orthorhombic GdCo2B6 (space group Immm) by r²SCAN -> net magnetization 0.00 μB/atom
monoclinic BaMnSi2O6 (space group C2/c) by r²SCAN+U -> net magnetization 0.00 μB/atom
orthorhombic Cd2ClF3 (space group Cmcm) by HSE06 -> net magnetization 0.00 μB/atom
tetragonal MnV3O4 (space group I4/mmm) by r²SCAN+U (remark: the magnetic order is undecided) -> net magnetization 0.00 μB/atom
Li4AgFeCl8 (space group C2/m) by r²SCAN+U -> net magnetization 0.00 μB/atom
rhombohedral MnWMoO7 (space group R3) by r²SCAN+U -> net magnetization 0.00 μB/atom
orthorhombic KBaMnO4 (space group Pnma) by r²SCAN+U (remark: the magnetic order is undecided) -> net magnetization 0.29 μB/atom
rhombohedral GaPSO7 (space group R3) by r²SCAN0 -> net magnetization 0.00 μB/atom
cubic MoSI (space group F-43m) by r²SCAN -> net magnetization 0.00 μB/atom
monoclinic RbMn3O6 (space group C2/c) by r²SCAN+rVV10 (remark: the magnetic order is undecided) -> net magnetization 0.20 μB/atom
tetragonal Rb4Mn3F12 (space group I41/amd) by r²SCAN+U -> net magnetization 0.00 μB/atom
monoclinic MnV2O5 (space group Cc) by PBE+U -> net magnetization 0.00 μB/atom
orthorhombic ZrTa2Os2Ir (space group Imma) by r²SCAN -> net magnetization 0.00 μB/atom
orthorhombic GdCoC4 (space group Cmmm) by r²SCAN (remark: the magnetic order is undecided) -> net magnetization 1.17 μB/atom
tetragonal CsPt4Sb2 (space group I4/mmm) by r²SCAN+rVV10 -> net magnetization 0.00 μB/atom
orthorhombic TiMoBC (space group Cmcm) by PBE -> net magnetization 0.00 μB/atom
monoclinic Ba2AgFeS4 (space group P21/m) by r²SCAN+rVV10 -> net magnetization 0.00 μB/atom
CuMnWO6 (space group P21) by r²SCAN -> net magnetization 0.00 μB/atom
NdSbTe (space group I4/mmm) by PBE (remark: 4f moments left out) -> net magnetization 0.00 μB/atom
monoclinic RbNbCl6 (space group C2/c) by PBE -> net magnetization 0.00 μB/atom
LuScIr2 (space group Fm-3m) by PBE -> net magnetization 0.00 μB/atom
tetragonal CePt3Si (space group P4mm) by r²SCAN -> net magnetization 0.21 μB/atom
V2WMo6Zn (space group R-3m) by PBE -> net magnetization 0.00 μB/atom
Ba3Hg3Bi4 (space group I-43d) by PBE -> net magnetization 0.00 μB/atom
Ce2SbH3 (space group P-3m1) by r²SCAN (remark: the magnetic order is undecided) -> net magnetization 0.00 μB/atom
monoclinic CdFeF4 (space group P2/c) by r²SCAN+U -> net magnetization 0.00 μB/atom
trigonal K2SrTe2 (space group P-3m1) by r²SCAN+rVV10 -> net magnetization 0.00 μB/atom
hexagonal Lu2CoSi3 (space group P6/mmm) by r²SCAN -> net magnetization 0.00 μB/atom
rhombohedral Lu3RhO6 (space group R3) by r²SCAN+rVV10 -> net magnetization 0.00 μB/atom
monoclinic NaLi3(SO4)2 (space group P2) by HSE06 -> net magnetization 0.00 μB/atom
orthorhombic AuInSe2 (space group Ibam) by r²SCAN+rVV10 -> net magnetization 0.00 μB/atom
rhombohedral Li2MnVF6 (space group R3) by r²SCAN+U -> net magnetization 0.20 μB/atom